Simulation summary

Within DFT (r2SCAN), the (10-11) surface of RbTiO(OH)3 in R-3 is found to have an ionization energy of 5.80 eV.